First-principles data

SevenNet-l3i5 (machine-learned potential) run on Ni₃Pd₃Fe₂ (Pmmm) finished: K0 = 170 GPa
PBEsol run on NiTa₅ (P6₃/mmc) finished: V/N = 16.9 Å3/atom
r2SCAN+rVV10 run on AuTa (Cmme) finished: calculated electronic band gap = 0.00 eV
PET-OMat-S (machine-learned potential) run on Ga₇N₂P₅ (I4̄m2), +1.5% uniaxial strain along [001] finished: V/N = 18.0 Å3/atom
PET-OMAD-S (machine-learned potential) run on Pb₂ZnMg₃S₄Se₂ (P1) finished: E_form = -0.92 eV/atom
PBEsol run on NbTl₂CsSe₄ (I4̄2m) finished: hole eff. mass (directional harmonic avg.) = 0.530 m0
SevenNet-0 (machine-learned potential) run on PtCu5 (C2/m) finished: K0 = 153 GPa
r²SCAN run on Al₂CoPd₆ (Fmmm) finished: magnetic moment per atom = 0.28 μ_B/atom
LDA run on Mg2PdAl (P63/mmc) finished: D(E) averaged from about 0.2 eV below to about 0.2 eV above EF = 0.306 states/eV per atom
r2SCAN-L run on Ti₂CaSrN₄ (P4mm) finished: calculated minimum direct energy gap = 1.003 eV
PBEsol run on Zn₅MgS₆ (P3m1) finished: electron effective mass m* = 0.18 m0
r²SCAN run on SbGa3P2As2 (Cm) finished: V/N = 22.8 Å3/atom
HSE06+D3(BJ) run on C₄H₆N₄O₄ (R3̄) finished: calculated minimum direct energy gap = 4.615 eV
BEEF-vdW run on CsHTe (P21/m) finished: calculated electronic band gap = 2.49 eV
PET-MAD-S 1.6 (machine-learned potential) run on Al₃InAs₂Sb₂ (P3m1) finished: lowest q = 0 optical phonon frequency ν_opt (minus sign if imaginary) = 37.35 cm^-1
r²SCAN run on Ru2Co2Ni (I4mm) (remark: doubtful; without LO-TO splitting) finished: highest Γ-point phonon frequency = 255 cm^-1